atomic I adlayer on Cu(111), 0.9 nm² of surface per periodic cell | optB88-vdW//rev-vdW-DF2 | adsorbate formation energy averaged over the layer, 1.1 nm⁻², with the chemical potential set by I2(g) -1.72 eV | adsorbate formation energy averaged over the layer, 2.2 nm⁻², with the chemical potential set by I2(g) -1.74 eV | adsorbate formation energy averaged over the layer, 3.3 nm⁻², with the chemical potential set by I2(g) -1.75 eV | adsorbate formation energy averaged over the layer, 4.4 nm⁻², with the chemical potential set by I2(g) -1.75 eV | adsorbate formation energy averaged over the layer, 5.5 nm⁻², with the chemical potential set by I2(g) -1.64 eV | adsorbate formation energy averaged over the layer, 6.7 nm⁻², with the chemical potential set by I2(g) -1.48 eV
Si(nPr)Cl3 adsorbed on hydroxylated monoclinic HfO2(-111), with 2.3 terminal OH and 2.3 bridging OH per nm², coverage 0.76 per nm², reacted: split into SiC3H7Cl2 (on Hf and O) and Cl (on Hf), 1 Si-Cl bond opened | RPBE-D3//r²SCAN+rVV10 (remark: not checked against measurements; other products may be lower) | reaction energy for chemisorption from the gas, with reaction at the surface (negative = exothermic) -2.03 eV
amorphous Ga2O3, Ga atom (neighbours O at 1.84, 1.89, 1.91 and 1.94 Å; nearest metal Ga at 2.72 Å; 1.71 Å from the defect) at an O vacancy (charge +1; the missing O was bonded to 3 Ga; nearest metals Ga at 1.7 Å, Ga at 1.7 Å, Ga at 2.5 Å, Ga at 3.1 Å and Ga at 3.1 Å) | r²SCAN (remark: a learned potential made the glass; this form is never the stable one in HSE06) | integrated s spin density within the atom's PAW sphere 0.042 electrons | p component of the local spin magnetization in the PAW sphere 0.048 electrons | spin-up minus spin-down d occupation in the atom's PAW sphere 0.018 electrons
a-InGaZnO4 slab with 6.9 surface OH per nm², tetrakis(dimethylamido)hafnium adsorbed on a full inhibitor layer of (dimethylamino)trimethylsilane (bound by SiMe3(NMe2) + H* → SiC3H9* + C2H7N; 3.4 per nm²), less one molecule per cell,, cell footprint 1.16 nm² | r²SCAN+rVV10 (remark: one patch of a glass that a learned potential made; the slab has a lower form) | shortest H–O distance between the molecule and the surface (H in the molecule, O in the surface) 2.36 Å | precursor Hf height above the top non-hydrogen atom of the undisturbed layer 2.4 Å | Bader charge of the adsorbate 0.00 e
Si(001)-2x1:H, reaction GaCl3(g) + H* → GaCl2* + HCl(g) (exchange with a surface group; the two bonds swap partners) at a surface Ge atom next to Si, cell cross-section 2.36 nm² parallel to the surface | transition-state theory on ωB97M-V//r²SCAN+rVV10 (remark: not checked against measurements) | log10 of the reaction rate per free site in s⁻¹ from the gas at 1 Torr and 400 °C -2.8 | log10 of the reaction rate per free site in s⁻¹ from the gas at 1 Torr and 600 °C -1.5 | log10 of the reaction rate per free site in s⁻¹ from the gas at 1 Torr and 800 °C -0.7 | log10 of the reaction rate per free site in s⁻¹ from the gas at 1 Torr and 1000 °C -0.1 | log10 k_ads→TS (k in s⁻¹) at 400 °C 3.5 | log10 k_ads→TS (k in s⁻¹) at 600 °C 5.7
2H-stacked MoSe2 (P63/mmc) in which vanadium substitutes for 3.12% of the molybdenum atoms (impurity density 5.0×10²⁰ cm⁻³), periodically doped bulk layered solid, neutral dopants, cell held at the pristine r2SCAN+rVV10 size and shape, no spin-orbit interaction | r²SCAN on r²SCAN+rVV10 geometries (remark: not checked against measurements) | Fermi velocity relative to that of the undoped band, corrected for supercell zone folding 0.95 | unfolded spectral weight at the Fermi wave vector kF 74 % | relative V weight in the band's Fermi-surface states 11 % | fraction of the band on the replaced host atom prior to doping, at the Fermi surface 2.2 %
heavily In-doped Si3Ge (P-4m2) with 1.04% substitution on the Si sublattice (3.8×10²⁰ cm⁻³), ordered alloy, periodic array of neutral dopants, site beside 2 Si and 2 Ge, at the undoped r2SCAN lattice, site symmetry mm2, no spin-orbit coupling | TASK on r²SCAN geometries (remark: not checked against measurements; another form is close in energy, and other methods may prefer it) | dopant-induced VB edge shift (host-core reference) 0.132 eV | Bloch character retained by the valence band edge 85 % | In character of the VBM 5.4 % | conduction-band shift ΔEc relative to the undoped crystal, aligned at the host cores 0.023 eV | conduction-band-edge spectral weight after doping 98 % | In-projected weight of the conduction-band edge 0.4 %
gaseous InCl3(NCMe), name: (acetonitrile)trichloroindium | ωB97M-V without VV10//ωB97X-D3(BJ) (remark: not checked against measurements) | isotropic static electronic polarizability 16.0 Å^3
the reaction CH3O* → HCHO* + H* on Si-terminated NbSi2(10-12) | harmonic transition-state theory on rev-vdW-DF2 (remark: this method missed its lab check on barriers) | log10(k1/s⁻¹), forward step, T = 200 °C -2.7 | log10(k1/s⁻¹), forward step, T = 300 °C -0.1 | log10(k1/s⁻¹), forward step, T = 400 °C 1.7
(001)-oriented tetragonal TiAl3 surface [I4/mmm, No. 139], D022 structure, 17.1 Å slab, relaxed in the 1×1 cell, cut between atomic planes 2.14 Å apart, with Al outermost on one side and Ti and Al on the other, on the side cut with Ti and Al outermost, for the Al atom 2.14 Å below the outermost atom | r²SCAN (remark: r2SCAN probably overstates the clean faces' magnetism) | outward relaxation relative to the bulk-terminated position -0.11 Å | in-plane shift Δr∥ from the bulk lattice site 0.00 Å | partial charge from Bader analysis -0.35 e | shortest Al-Ti interatomic distance 2.675 Å
gas-phase reaction AlMe2Cl(C2H4) → AlMe2Cl + C2H4 | ωB97M(2)//PBE0-D3(BJ) (remark: this method missed its lab check; a ligand is only loosely held) | bond dissociation enthalpy, ΔH_298 35.3 kJ mol⁻¹
Zr5Pd9P7 [Amm2], r2SCAN structure, axes a < c < b | HSE06 + Boltzmann transport with a constant mean free path (remark: the same calculation in r2SCAN missed its lab check; a component's sign depends on the scattering that is assumed) | ordinary low-field Hall coefficient RH for B ∥ a at 295 K (negative for electrons) -3.73 ×10⁻¹⁰ m³/C | ordinary Hall coefficient for B ∥ b and ωcτ ≪ 1 at 295 K (RH < 0 for electrons) 2.99 ×10⁻¹⁰ m³/C | weak-field ordinary Hall constant at 295 K for a c-axis field (positive if hole-like) 24.1 ×10⁻¹⁰ m³/C | ordinary Hall coefficient R0 in the weak-field limit at 295 K, averaged over directions (negative for electron-like carriers) 7.79 ×10⁻¹⁰ m³/C
isolated Sr⁰–Tc⁰ atom pair, lowest state identified, atoms colliding head-on, vs. initial relative kinetic energy | scalar-relativistic PBE0 (remark: not checked against measurements) | minimum internuclear distance at a collision energy of 1000 eV 0.655 Å | minimum internuclear distance at a collision energy of 3000 eV 0.4674 Å
hydroxylated anatase TiO2(001), with 4.7 terminal OH per nm², etch step HBr(g) → Br (on 1 Ti) + H (on 1 O) (HBr splitting its H-Br bond, starting over Ti and O), simulation cell with a 1.28 nm² cross-section parallel to the surface | transition-state theory on ωB97M-V//r²SCAN+rVV10 (remark: not checked against measurements) | log10 of the reaction rate per free site (s⁻¹) from the gas at 1 Torr and 25 °C 2.3 | log10 of the reaction rate per free site (s⁻¹) from the gas at 1 Torr and 250 °C 2.5 | log10 of the reaction rate per free site (s⁻¹) from the gas at 1 Torr and 600 °C 2.8 | log10 k_ads→TS (s⁻¹) at 25 °C, adsorbed state as reactant 7.7 | log10 k_ads→TS (s⁻¹) at 250 °C, adsorbed state as reactant 9.6 | log10 k_ads→TS (s⁻¹) at 600 °C, adsorbed state as reactant 10.6
SiCl3I adsorbate on TaSi2(10-12), Si-terminated | RPBE//rev-vdW-DF2 (remark: the same calculation in rev-vdW-DF2 missed its lab check) | ΔE_ads (negative for stable adsorption) 0.26 eV | energy of formation from HCl(g), SiH4(g), HI(g) and H2(g) -2.35 eV
a-In–Ga–Zn–O with cation ratio In:Ga:Zn = 10:1:1, O atom (bonded to 3 In and 1 Ga at 1.99 to 2.16 Å), pristine, quenched model 2 | LAK on r²SCAN geometries (remark: such values missed their lab check; a learned potential made the glass) | ¹⁷O QCC (C_Q) -1.79 MHz
the gas-phase reaction WO2Cl2 + H2O → WO2Cl(OH) + HCl | CCSD(T)//PBE0-D3(BJ) (remark: not checked against measurements; the barrier from the reactants' complex may be much higher) | one-step activation enthalpy at 298 K relative to the separated reactants 43.4 kJ mol⁻¹
alpha-quartz GeO2, C on the Ge site (C_Ge), using elemental reference phases for the atomic chemical potentials | rev-vdW-DF2 with HSE06 band edges (remark: not checked against measurements) | formation energy ΔEf with the Fermi level at the center of the bandgap 2.56 eV | favoured charge state with the Fermi energy at the middle of the band gap 0.00 e
the bcc Mo(110) / B20 PdAl(001) junction, listed from the bottom up, matched at 20:6 surface cells, strained by up to 0.9%, each crystal's close-packed rows turned from the last one's by 5° | LAK + Landauer transport (remark: the same calculation in r2SCAN missed its lab check on sharp joins of pure metals; an idealized interface) | resistance–area product (RA) 3.30 fΩ m² | mean reflection coefficient for electrons arriving from the bottom Mo layer 81.7 % | R̄ for electrons incident from the upper PdAl 49.7 % | Landauer conductance per unit area 0.1994 ×10¹⁵ S/m²
N(CH3)2 adsorbed on the Al-terminated (001) face of θ-CuAl2 after oxygen preadsorption to 13.7 atoms per nm², 1.46 nm² of surface per periodic cell | rev-vdW-DF2 (remark: this method missed its lab check on clean surfaces; the surface itself rearranges; the layer rearranges into a lower form than its reference; the layer has a lower arrangement that the search missed; may include a further rebuilding of the surface) | ΔE_form with CH4, NH3 and H2 gases as the energy reference -0.18 eV | E_ads − E_ads(clean surface), positive if weaker -1.03 eV
isolated Rh⁰–Ir⁰ atom pair, ΔE = E_pair − ΣE_atom, lowest electronic state identified | scalar-relativistic ωB97M-V (remark: not checked against measurements; lacks spin-orbit coupling, which matters here) | pair interaction energy at an interatomic distance of 1.8 Å 1.106 eV | pair interaction energy at an interatomic distance of 2 Å -1.676 eV | pair interaction energy at an interatomic distance of 2.2 Å -2.551 eV
(101) face of low cristobalite (SiO2) bearing 4.9 F atoms per nm², etch step (*O)SiF3 + HF(g) → *OH + SiF4(g) (HF breaking the last Si-O back bond; once the site has reacted with 2 HF), computational cell spanning 1.63 nm² in the surface plane | HSE06-D3(BJ)//r²SCAN+rVV10 with a CCSD(T) cluster correction (remark: r2SCAN+rVV10 missed its lab check on barriers) | intrinsic activation barrier (referenced to the adsorbed reactants) 1.43 eV | TS energy relative to isolated reactants 1.11 eV | Ea,rev (from adsorbed products) 1.53 eV | overall energy barrier (largest increase from any state to a subsequent one, including desorption) 1.43 eV
aqueous equilibrium [TaO(OH)4(H2O)]⁻ + C2H5NO2 ⇌ [TaO(C2H4NO2)(OH)3]⁻ + 2 H2O, ligand, in any protonation state: glycinate | PBE0-D3(BJ)/SMD//B3LYP-D4 with no outer waters (remark: not checked against measurements, and ωB97M-V/SMD's mean absolute error on binding constants is 8.1 log units) | log Keq at 25 °C 6.8
TiF4* + AlH3* -> AlH3F* + TiF3* on γ-TiAl(110) with Al termination | RPBE//rev-vdW-DF2 (remark: this method puts whole depositions too far uphill; a bond is so stretched that an adsorbate may be little more than its pieces; may include the slab's own magnetism) | ΔE_rxn (species adsorbed separately) 0.06 eV